Simulation summary

## β-Si3N4(0001) with 6.0 OH and 6.0 NH per nm², reaction O-H* + Ru(cymene)(chd) → O-Ru(cymene)(chd·H)* (Ru(cymene)(chd) = (1,3-cyclohexadiene)(p-cymene)ruthenium), 1.50 nm² cell, gas at 10 Pa
transition-state theory on r²SCAN+rVV10 results
remark: this method missed its lab check on sticking probabilities; a lower path may exist; the slab has a lower form
Arrhenius activation energy of the reaction from the adsorbed state at 250 °C: 1.53 eV
lg(A/s⁻¹) for the forward reaction of the adsorbed reactant, T = 250 °C: 13.1
log10 of the forward rate constant from the adsorbed state (s⁻¹) at 250 °C: -1.6
log10(k_−1/s⁻¹) for the reverse step at 250 °C: 4.8
log10 of the site-normalized forward reaction rate in s⁻¹ at 250 °C, treating the reaction as irreversible: -8.8

## Cu (Fm-3m), freestanding 0.89 nm (100) film, 5-atomic-layer film with current flowing along [011] at 300 K
DFT-r2SCAN results
remark: not checked against measurements
Sharvin conductance per width G_Sh/W at a Fermi-level offset of -0.2 eV: 12.3 G₀/nm
Sharvin conductance per width G_Sh/W at a Fermi-level offset of -0.1 eV: 12.5 G₀/nm
Sharvin conductance per width G_Sh/W at a Fermi-level offset of +0.1 eV: 13.6 G₀/nm
Sharvin conductance per width G_Sh/W at a Fermi-level offset of +0.2 eV: 14.0 G₀/nm

## diamond-cubic Ge (Fd-3m), S on Ge's site, neutral
DFT-r2SCAN results
remark: rough, as its electronic state depends on the k-points; sensitive to a small gap between the defect's levels
bond-stretching force constant k between S and its nearest Ge neighbor: 2.1 eV/Å²
radial force constant k_r between S and each of the 2nd to 4th closest neighbouring Ge atoms: 0.9 eV/Å²

## bare Ir(111) surface, C atom (bonded to H and 2 C, and to Ir of the surface) of intact adsorbed acetylacetone (enol), at a coverage of 0.98/nm²
r²SCAN ΔSCF on r²SCAN+rVV10 geometries results
remark: not checked against measurements
core-level C 1s binding-energy shift (relative to C bonded to H and 2 C in gaseous Hacac, after adding the adsorbate-free surface's work function): -0.40 eV
initial-state part of the C 1s shift (relative to C bonded to H and 2 C in gaseous Hacac, after adding the adsorbate-free surface's work function): 2.50 eV
final-state (screening) part of the C 1s shift (relative to C bonded to H and 2 C in gaseous Hacac, after adding the adsorbate-free surface's work function): -2.90 eV

## an isolated pair of neutral Fe and Rh atoms, lowest electronic state found, relative to the separate atoms
scalar-relativistic MP2 results
remark: not checked against measurements; less sure, as one determinant describes the pair poorly
energy relative to the separated atoms at R = 1.5 Å: 5.961 eV
energy relative to the separated atoms at R = 1.8 Å: -1.056 eV
energy relative to the separated atoms at R = 2 Å: -1.523 eV

## gaseous HfCl2(NMe2), name: dichloro(dimethylamido)hafnium
ωB97M-V without VV10//ωB97X-D3(BJ) results
remark: not checked against measurements
mean static electronic polarisability: 16.3 Å^3

## an isolated pair of neutral B and Pt atoms, lowest electronic state found, spin-unrestricted
scalar-relativistic r²SCAN results
expectation value of the S² operator with the atoms 1.1 Å apart: 0.76
expectation value of the S² operator with the atoms 1.2 Å apart: 0.76
expectation value of the S² operator with the atoms 1.3 Å apart: 0.76
expectation value of the S² operator with the atoms 1.4 Å apart: 0.77
expectation value of the S² operator with the atoms 1.5 Å apart: 0.77

## amorphous In-Ga-Zn oxide (In:Ga:Zn = 1:1:2), 11 O atoms (those within 4 Å of the defect) at an O vacancy holding one H (charge +1; as H on metal; the missing O was bonded to 2 Ga and 1 Zn; nearest metals Ga at 1.8 Å, Ga at 2.1 Å, Ga at 3.2 Å, Zn at 3.4 Å and Zn at 3.4 Å)
DFT-r2SCAN results
remark: not checked against measurements; a learned potential made the glass; includes a lasting rearrangement of the glass; without the cell's charged background, about 0.2 eV higher per unit of positive charge
mean initial-state ΔE_B(O 1s) relative to the same atoms with no defect: 0.15 eV

## BO* → B* + O* on Si-terminated TiSi2(111) in the C54 structure
harmonic transition-state theory on r²SCAN+rVV10//rev-vdW-DF2 results
remark: the same calculation in rev-vdW-DF2 missed its lab check on barriers; the surface itself rearranges
log10 of the forward rate constant in s⁻¹ at 200 °C: 0.4
log10 of the forward rate constant in s⁻¹ at 300 °C: 2.3
log10 of the forward rate constant in s⁻¹ at 400 °C: 3.7
log10 of the reverse reaction rate per site in s⁻¹ at unit coverages and 300 °C: -0.1

## rutile-structured TiO2 with Ti-site co-substitution of 4 Mg and 8 Ta per 12-f.u. supercell, lowest arrangement found, stress-free, space group P42/mnm, the ideal rutile cell's axes a ≤ b, single domain at 0 K and fixed strain
r²SCAN+rVV10 with PBEsol's Born charges and ε∞ results
remark: this method missed its lab check; undoped rutile TiO2 comes out much too soft
c-axis large-signal dielectric constant κ for a ±1 MV/cm field swing: 30.7
induced polarisation along the c axis at 1 MV/cm: 2.63 μC/cm²
stored energy density at 1 MV/cm along the c axis: 1.32 J/cm³

## aqueous [Fe(C2H7O7P2)(OH)(H2O)4]⁺, octahedral, sextet, ligand bound by 1 phosphoryl O, protonated at alcohol O and phosphoryl O ×3; ligand, in any protonation state: 1-hydroxyethane-1,1-diphosphonate
ωB97M-V/SMD//B3LYP-D4 with no outer waters results
E_HOMO: -10.079 eV
ε_LUMO (orbital may be diffuse): -1.464 eV
ΔG_solv (implicit solvent): -488.2 kJ mol⁻¹
molecular dipole moment referenced to the center of mass: 27.21 D

## vacancy-compensated Be-doped wurtzite AlN (Be on 6.25% of cation sites, vacancies on 2.08% of N sites), stress-free, Al45Be3N47 SQS supercell, one configuration
DFT-r2SCAN results
ε_11^S (static, ⊥ c): 7.98
static k value along c at fixed strain: 9.36

## CsRh2As2 (I4/mmm), r2SCAN structure
r²SCAN + SOC + Boltzmann transport with a constant mean free path results
remark: not checked against measurements
three-axis-averaged transverse orbital Δρ/ρ(0) at Bℓ = 100 T nm (ℓ the mean free path): 0.73 %
three-axis-averaged transverse orbital Δρ/ρ(0) at Bℓ = 1000 T nm (ℓ the mean free path): 33 %
orbital Δρ/ρ (B ∥ I, three-axis average, Bℓ = 100 T nm): 0.20 %
orbital Δρ/ρ (B ∥ I, three-axis average, Bℓ = 1000 T nm): 12 %

## AlMo3 (Pm-3n), copper-on-molybdenum substitution (Cu_Mo)
DFT-r2SCAN results
remark: not checked against measurements
relative formation energy of Cu (most stable site = 0) under extreme Mo-rich conditions, at which a native defect forms at no energy cost: 2.33 eV
relative formation energy of Cu (most stable site = 0) under extreme Al-rich conditions, at which a native defect forms at no energy cost: 0.00 eV
defect formation energy relative to the lowest-energy Cu site, with chemical potentials halfway between their extremes: 0.95 eV

## interstitial O in non-crystalline In-Zn oxide of metal ratio In:Zn = 1:3, at a site where it rests at charge 0 as a peroxide ion, with O bonded to Zn at 2.08 Å, In at 2.27 Å, and O bonded to Zn at 2.02 Å, Zn at 2.02 Å, Zn at 2.05 Å, Fermi level at the conduction band minimum, against ½O2
HISS results
remark: a learned potential made the glass; not checked against measurements, and a related check on crystals missed; one site in one model
formation energy in charge state 0: 0.93 eV

## gas-phase reaction Hf(CH3O)3Cp + Si(OH)(CH3)(OSiH3)2 → Hf(OSi(CH3)(OSiH3)2)(CH3O)3 + CpH, second reactant: a molecular model of a silanol beside a methyl; surface modeled: a low-k organosilicate
ωB97M-V//ωB97X-D3(BJ) results
remark: another of the model's groups binds in the highest saddle, which may lie too low
Eckart tunnelling correction κ for the highest-energy TS at 100 °C: 2.8
Eckart tunnelling correction κ for the highest-energy TS at 200 °C: 1.9
Eckart tunnelling correction κ for the highest-energy TS at 300 °C: 1.6
Eckart tunnelling correction κ for the highest-energy TS at 400 °C: 1.4

## diffusion of the pair of substitutional S and a vacancy on Ni sites along the Σ5 (310)[001] symmetric tilt grain boundary in CsCl-type NiAl
RPBE results
remark: not checked against measurements
defect segregation energy with respect to bulk NiAl (negative = bound): -1.95 eV

## formation of BH* and hfac* from BHOC(CF3)(CHC(CF3)(O))* on the (211) facet of Rh, hfac: hexafluoroacetylacetonate
harmonic transition-state theory on r²SCAN+rVV10//rev-vdW-DF2 results
remark: the same calculation in rev-vdW-DF2 missed its lab check on barriers; the slab's lower magnetic state isn't used; further bonds break past the saddle
log10 of the forward rate constant in s⁻¹ at 200 °C: 5.0
log10 of the forward rate constant in s⁻¹ at 300 °C: 6.4
log10 of the forward rate constant in s⁻¹ at 400 °C: 7.3
log10 of the reverse reaction rate per site in s⁻¹ at unit coverages and 300 °C: 5.2

## a free-standing (-101) film of 8 cation layers cut from monoclinic (P21/c) HfO2, with 1 × (O added as a peroxide) on each face per 35 Å² cell
one-shot HSE06 on r²SCAN+rVV10 orbitals and geometries results
remark: not checked against measurements; the k-mesh can miss a band edge
E_ea relative to the bulk conduction-band edge (mean of both sides): 3.35 eV

## structurally distorted (100)-oriented cubic TaN with a bare surface, I atom (bonded to Ta of the surface) of reacted SiH2I2 (split into H2ISi (on Ta) and I (on Ta)), at a coverage of 0.65/nm²
r²SCAN+rVV10 results
remark: the thin slab distorts; the surface is metastable, as it has a lower form; other products may be lower
d(I–Ta_surf): 2.82 angstrom
height z (z = 0 at the top heavy atom of the adsorbate-free surface): 2.2 angstrom

## Si2N2O (Cmc2_1), oxygen divacancy (V_O–V_O), charge +1, spin 1/2, about Cs symmetry, nucleus: O with 2 Si at 1.63 to 1.64 Å, 3.68 Å from the atom with the most spin, mean of 2 alike
r²SCAN on HSE06 geometries results
remark: this charge is never the stable one; in a test radical the isotropic part was over 25% off the all-electron value
Fermi contact hyperfine coupling a_iso of ¹⁷O: -3.60 MHz
¹⁷O dipolar hyperfine coupling T (A∥ = a_iso + 2T): -0.50 MHz

## H at an interstitial site in amorphous In-Ga-Zn oxide (In:Ga:Zn = 2:2:1 at. ratio), electron chemical potential at the CBM, ½H2 as the reservoir
DFT-r2SCAN results
remark: a learned potential made the glass; not checked against measurements
σ_Ef at the most stable site, over samples, q = +1: 0.11 eV
std. dev. over samples of E_form at the lowest-energy site (charge -1, hydride sites only at charge -1): 0.24 eV

## wurtzite AlN (P6_3mc), phosphorus-on-aluminum substitution (P_Al), charge -2, atom: N with 1 P at 1.85 Å and 3 Al at 1.85 to 1.90 Å, 1.8 Å from the defect
PBEsol ΔSCF on r²SCAN geometries results
remark: such values missed their lab check
change in nitrogen 1s binding energy from its perfect-crystal value: -0.70 eV

## the reaction Ru(hfac)2(CO)2* + O* → Ru(hfac)(CO)2* + CF3C(O)2CHC(CF3)O* on Ru(0001), hfac: hexafluoroacetylacetonate
harmonic transition-state theory on r²SCAN+rVV10//rev-vdW-DF2 results
remark: the same calculation in rev-vdW-DF2 missed its lab check on barriers; only an estimate, as no saddle converged
log10 k_fwd (s⁻¹ per site, unit coverages) at 200 °C: -7.9
log10 k_fwd (s⁻¹ per site, unit coverages) at 300 °C: -3.7
log10 k_fwd (s⁻¹ per site, unit coverages) at 400 °C: -0.8
log10 of the reverse reaction rate per site in s⁻¹ at unit coverages and 300 °C: -8.1